Computed values

Calculations on LuTaO4 (P2/c) (+2.4% uniaxial strain along [010], other dimensions held) with optB88-vdW yield a calculated band gap of 4.31 eV.
With DFT-r2SCAN, we obtain for tetragonal PdAuIn₄ (No. 123) a formation energy of -0.40 eV/atom.
Calculations on tetragonal Zr₄W (No. 87) (constrained to the Ti₄W lattice) with DFT-r2SCAN (remark: without LO-TO splitting) yield a highest zone-center phonon of 244 cm-1.
With SCAN, we obtain for NbRuIrCo (Pmmm) (at 6 GPa) a density of states within about 0.2 eV of the Fermi level of 0.740 states/eV per atom and a mean Fermi velocity of 4.317 10⁵ m/s.
Calculations on Ca2Rh2Hg (Immm) (on the lattice of Ca2Rh2Zn) with DFT-r2SCAN yield a lowest optical phonon at the zone centre (negative if imaginary) of 67.07 cm⁻¹.
Calculations on Sn2Te3 (C2/m) with rVV10 yield a volume of 33.4 Å³/atom.
With r2SCAN+D3(BJ)-ATM, we obtain for rhombohedral RbLi₂InBr₆ (No. 148) an electron effective mass of 0.75 m_e.
Calculations on orthorhombic Ga₃AlPAs₃ (No. 25) (+1.5% equibiaxial strain in (001)) with r2SCAN+D4 yield a volume of 22.2 Å³/atom.
With optPBE-vdW, we obtain for cubic MgHfCu₄ (No. 216) a density of states within about 0.2 eV of the Fermi level of 0.373 states/eV per atom, a shear modulus (Hill average) of 54.83 GPa, a Young's modulus (Hill average) of 142.0 GPa, an elastic constant C11 of 172.9 GPa, an elastic constant C12 of 86.93 GPa and an elastic constant C44 of 64.50 GPa.
With DFT-PBEsol, we obtain for tetragonal Au₂Sn (No. 140) a volume of 20.9 Å³/atom.
With Stillinger-Weber (force field), we obtain for orthorhombic Hg₄S₂SeTe (No. 38) a shear modulus (Hill average) of 18.96 GPa, a Young's modulus (Hill average) of 51.07 GPa, a Poisson's ratio (Hill average) of 0.347, a longitudinal speed of sound in a polycrystal of 3.177 km/s, a transverse speed of sound in a polycrystal of 1.538 km/s and an elastic Debye temperature of 169.9 K.
With DFT-r2SCAN, we obtain for rhombohedral LuSc₂AlN₄ (No. 160) a hole mass (harmonic mean over directions) of 0.407 m_e.
Calculations on TaNbPt2Pd8 (C2/m) with PET-OMat-S (machine-learned potential) yield a formation energy of -0.44 eV/atom.
With rVV10+SOC, we obtain for rhombohedral VS₂ (No. 166) (constrained to the TaS₂ lattice) a density of states within about 0.2 eV of the Fermi level of 0.461 states/eV per atom, a largest spin moment on one atom of 1.082 μB and a largest orbital moment on one atom, in size of 0.014 μB.
Calculations on LiVSe3 (Cm) with MACE-MPA-0 (machine-learned potential) (remark: doubtful: it relaxed to a cell whose proportions differ from the given one's by over 8%) yield a volume of 26.6 Å³/atom.
Calculations on rhombohedral Al₂AsSb (No. 160) (+1% strain applied along the [0001] axis) with r2SCAN+D3(BJ) yield a calculated band gap of 0.89 eV.
With PBEsol+D3(BJ), we obtain for InGa2AlSb4 (I-4) (+2% uniaxial strain along [110]) (remark: doubtful: the gap is so narrow that the bands may be crossed or inverted) a calculated band gap of 0.13 eV.
With DFT-PBEsol, we obtain for orthorhombic CaGe (No. 63) (constrained to the CaSn lattice) a density of states within about 0.2 eV of the Fermi level of 0.450 states/eV per atom and a mean Fermi velocity of 4.757 10⁵ m/s.
Calculations on tetragonal Nb₃Ru₄Ir (No. 139) with SevenNet-0 (machine-learned potential) yield a formation energy of -0.21 eV/atom.
Calculations on orthorhombic In₃AlSbAs₃ (No. 38) with DFT-r2SCAN yield a density of 5.208 g/cm³, a mean distance to the nearest neighbour of 2.577 Å, a lattice constant a of 4.337 Å, a lattice constant b of 8.632 Å, a lattice constant c of 12.23 Å and a mean distance from the Al site to its 4 nearest neighbours of 2.567 Å.
With SevenNet-l3i5 (machine-learned potential), we obtain for rhombohedral CoZn₅ (No. 155) (remark: without LO-TO splitting) a highest zone-center phonon of 234 cm-1.
Calculations on cubic Zn₂Si (No. 225) ((001) in-plane biaxial strain of +2%, no out-of-plane cell relaxation) with r2SCAN+D4 yield a density of states within about 0.2 eV of the Fermi level of 0.194 states/eV per atom, a mean Fermi velocity of 10.14 10⁵ m/s, an energy relative to the unstrained cell of 7.692 meV/atom and a mean in-plane stress, positive in tension of 3.414 GPa.
With rVV10, we obtain for trigonal MoPt₂Se₄Te₂ (No. 164) (remark: without LO-TO splitting) a highest zone-center phonon of 192 cm-1.
Calculations on tetragonal PdRh₂ (No. 139) with MS2 yield a calculated band gap of 0.00 eV.